- rhombohedral NbTi3C4 [R-3m]: r²SCAN mean atomic volume 10.4 A^3/atom